DFT results

compound  symmetry  case  theory  result
CoPt<sub>6</sub>Al  P4/mmm  -  r²SCAN  length of lattice vector a 3.878 angstrom; unit-cell parameter c 7.788 angstrom; calculated density 17.82 g/cm^3; mean NN distance 2.742 angstrom
PtPd<sub>8</sub>  I4/mmm  -  r²SCAN  length of lattice vector a 8.305 angstrom; unit-cell parameter c 3.915 angstrom; calculated density 12.87 g/cm^3; mean NN distance 2.767 angstrom
TiPtTe<sub>4</sub>  P2/m  at 0.5 gigapascals  r2SCAN+D3(BJ)  length of lattice vector a 5.984 angstrom; lattice constant b 3.936 angstrom; unit-cell parameter c 6.741 angstrom; calculated density 7.880 g/cm^3; mean NN distance 2.716 angstrom; shortest bond length from Pt to its first coordination sphere 2.690 angstrom
C<sub>7</sub>H<sub>8</sub>O<sub>2</sub>Te  P-1  -1.5% uniaxial strain parallel to [010]  HSE06+D3  length of lattice vector a 7.929 angstrom; lattice constant b 7.901 angstrom; unit-cell parameter c 8.093 angstrom; calculated density 2.120 g/cm^3; mean NN distance 1.201 angstrom; shortest bond length from O to its first coordination sphere 1.236 angstrom
SnSiO4  Cc  -  r²SCAN  length of lattice vector a 9.657 angstrom; lattice constant b 5.031 angstrom; unit-cell parameter c 8.874 angstrom; calculated density 3.580 g/cm^3; mean NN distance 1.670 angstrom; lattice parameter β (conventional cell) 114.9 deg
C4H8N2S2  C2/c  at 2 GPa  HSE06+D3  length of lattice vector a 11.78 angstrom; lattice constant b 4.613 angstrom; unit-cell parameter c 10.25 angstrom; calculated density 1.798 g/cm^3; mean NN distance 1.218 angstrom; shortest bond length from S to its first coordination sphere 1.795 angstrom
LiFeBr<sub>2</sub>I<sub>2</sub>  C2  +1.5% biaxial strain parallel to (001)  HSE06  length of lattice vector a 9.271 angstrom; lattice constant b 11.38 angstrom; unit-cell parameter c 6.389 angstrom; calculated density 3.279 g/cm^3; mean NN distance 2.457 angstrom; shortest bond length from I to its first coordination sphere 2.552 angstrom
Ga<sub>6</sub>P<sub>2</sub>AsSb<sub>3</sub>  P3m1  +2% biaxial strain parallel to (0001)  r²SCAN  length of lattice vector a 4.210 angstrom; unit-cell parameter c 20.07 angstrom; calculated density 4.962 g/cm^3; mean NN distance 2.488 angstrom; shortest bond length from Ga to its first coordination sphere 2.354 angstrom; longest Ga bond length in the first coordination shell 2.662 angstrom